Calculated properties

Formula & Symmetry & Case & Functional & Remark & Result \\
\hline
Ga$_2$Si$_2$O$_7$ & C2/m, No. 12 & - & DFT (LDA) & - & hole mass (harmonic mean over directions) 1.529 m_e \\
MgZnS$_2$ & Pmc2$_1$, No. 26 & -3.6% uniaxial strain along [010] & TASK & - & hole mass (harmonic mean over directions) 0.764 m_e \\
Y$_2$HfO$_5$ & Cmcm, No. 63 & -1.2% biaxial strain in the (001) plane & DFT-PBEsol & - & hole mass (harmonic mean over directions) 1.631 m_e; energy relative to the unstrained cell 4.577 meV/atom; mean in-plane stress, positive in tension -3.853 GPa \\
ScAl$_6$BN$_8$ & P3m1, No. 156 & - & SCAN & - & hole mass (harmonic mean over directions) 0.961 m_e \\
Mg$_2$SiS$_4$ & P$\bar{3}$m1, No. 164 & - & r²SCAN+D3(BJ) & - & hole mass (harmonic mean over directions) 2.281 m_e \\
YbOCl & R$\bar{3}$m, No. 166 & - & LAK & 4f levels left out & hole mass (harmonic mean over directions) 2.283 m_e \\
MgIn2Se2Te2 & C2 & -1.2% biaxial strain in the (001) plane & DFT (r2SCAN) & - & hole mass (harmonic mean over directions) 0.311 m_e; energy relative to the unstrained cell 1.909 meV/atom; mean in-plane stress, positive in tension -0.785 GPa \\
MoSSe & Pm, No. 6 & - & rev-vdW-DF2 & - & hole mass (harmonic mean over directions) 0.886 m_e \\
C9H3BCl4F2N2 & P-1 & at 1.5 GPa & DFT (LDA) & doubtful & hole mass (harmonic mean over directions) 2.252 m_e \\
BaTl$_2$Se$_2$O$_8$ & R$\bar{3}$m, No. 166 & - & DFT (r2SCAN) & doubtful & hole mass (harmonic mean over directions) 2.515 m_e \\
Sn$_5$Ge$_3$O$_8$ & P4mm, No. 99 & -0.75% biaxial strain in the (001) plane & r²SCAN+rVV10 & doubtful: the gap is so narrow that the bands may be inverted & hole mass (harmonic mean over directions) 2.506 m_e \\
Sc$_2$AlGaN$_4$ & Pm, No. 6 & - & SCAN+rVV10 & doubtful & hole mass (harmonic mean over directions) 1.222 m_e \\